* orthorhombic Ag2SiSe2Te [Cmc21]: DFT-LDA electron effective mass 0.08 m_0